Calculated properties

1. clean Ir(111), surface Ir atom (bonded to 9 Ir, and to Cl and Al of the adsorbate; 0.1 Å above the adsorbate-free surface's top heavy atom) beside intact adsorbed AlMeCl2, coverage 0.98 × 10¹⁴ cm⁻²: RPBE ΔSCF on r2SCAN+rVV10 geometries (remark: its lab check passed, but had no case like this) Ir 4f7/2 binding energy (referenced to the Fermi level, calibrated to one measured line) 60.57 eV, Ir 4f7/2 BE shift from the substrate signal -0.24 eV
2. gaseous (1,5-cyclooctadiene)(ethylcyclopentadienyl)iridium (Ir(EtCp)(cod)), Ir atom (bonded to 9 C), free gas-phase molecule: HSE06 ΔSCF on r2SCAN+rVV10 geometries (remark: its lab check passed, but lacked some of these elements; its calibration, in a metal, may not carry over; less sure for a transition metal in a compound) Ir 4f7/2 XPS binding energy on the vacuum scale with single-line experimental calibration 66.20 eV